{"compound": "Ti5Cu2Ga5", "space_group": "C2/m", "method": "r²SCAN", "energy of formation [eV/atom]": -0.4}
{"compound": "BaCuRuF7", "space_group": "Cc", "method": "r²SCAN", "energy of formation [eV/atom]": -2.6}
{"compound": "Sc2In2S", "space_group": "R-3m", "method": "r²SCAN", "energy of formation [eV/atom]": -1.0}
{"compound": "La2Fe3CoSi4", "space_group": "P-4m2", "method": "r²SCAN", "energy of formation [eV/atom]": -0.5}
{"compound": "Sr2(CN2)I2", "space_group": "C2/m", "method": "r2SCAN+rVV10", "energy of formation [eV/atom]": -1.4}
{"compound": "Ca2Sn2Bi3", "space_group": "C2/m", "method": "r2SCAN+rVV10", "energy of formation [eV/atom]": -0.5}
{"compound": "K(NH3)OH", "space_group": "C2/m", "method": "r2SCAN+rVV10", "energy of formation [eV/atom]": -0.8}
{"compound": "Sc2MgRh3", "space_group": "P4/mmm", "method": "r²SCAN", "energy of formation [eV/atom]": -0.9}
{"compound": "Zr3TiN", "space_group": "C2/m", "method": "r²SCAN", "energy of formation [eV/atom]": -0.8}
{"compound": "Cs4AuHCl2", "space_group": "P2/m", "method": "r2SCAN+rVV10", "energy of formation [eV/atom]": -1.3}
{"compound": "PbIn2O5", "space_group": "Cmcm", "method": "r²SCAN", "energy of formation [eV/atom]": -1.5}
{"compound": "Zr2MnCu", "space_group": "P4/mmm", "method": "r²SCAN", "energy of formation [eV/atom]": -0.1}
{"compound": "C8H5F", "space_group": "P21", "method": "r2SCAN+rVV10", "energy of formation [eV/atom]": 0.0}
{"compound": "CaHfBi2", "space_group": "R3m", "method": "r2SCAN+rVV10", "energy of formation [eV/atom]": -0.6}
{"compound": "Ba2Pt7In12", "space_group": "P-6", "method": "r²SCAN", "energy of formation [eV/atom]": -0.7}
{"compound": "BaPdScS3", "space_group": "Cmcm", "method": "r²SCAN", "energy of formation [eV/atom]": -1.7}
{"compound": "Pd2Pt4Cu", "space_group": "C2/m", "method": "r²SCAN", "energy of formation [eV/atom]": -0.1}
{"compound": "CsVN2", "space_group": "Fd-3m", "method": "r²SCAN", "energy of formation [eV/atom]": -1.0}
{"compound": "Mg10Ag3Au3", "space_group": "P-62m", "method": "r²SCAN", "energy of formation [eV/atom]": -0.3}
{"compound": "MgFeScO4", "space_group": "Imma", "method": "r2SCAN+U", "energy of formation [eV/atom]": -2.9}
{"compound": "Cs2LiAsS4", "space_group": "Cmc21", "method": "r2SCAN+rVV10", "energy of formation [eV/atom]": -1.1}
{"compound": "Mg3In2Ga", "space_group": "Cmmm", "method": "r²SCAN", "energy of formation [eV/atom]": -0.1}
{"compound": "Rb2(O2)F2", "space_group": "P21/c", "method": "r²SCAN", "energy of formation [eV/atom]": -1.9}
{"compound": "tetragonal barium carbide", "space_group": "I4/mmm", "observed": "formation enthalpy = -18 kcal/mol (298 K)", "method": "r²SCAN", "energy of formation [eV/atom]": -0.1}